Calculated properties

intermetallic Cr<sub>2</sub>Rh<sub>3</sub>Zn (No. 123) | DFT-r2SCAN | lowest zone-center optical phonon frequency (negative if imaginary) 118.9 cm⁻¹
intermetallic Co<sub>5</sub>Ga<sub>6</sub> (No. 71) | MACE-MPA-0 (machine-learned potential) | lowest zone-center optical phonon frequency (negative if imaginary) 106.0 cm⁻¹
intermetallic SrCa<sub>3</sub>Cu<sub>4</sub> (No. 156) | SevenNet-l3i5 (machine-learned potential) | lowest zone-center optical phonon frequency (negative if imaginary) 23.80 cm⁻¹
Zr2WTiTe8 (C2/m) | rVV10 | lowest zone-center optical phonon frequency (negative if imaginary) 46.50 cm⁻¹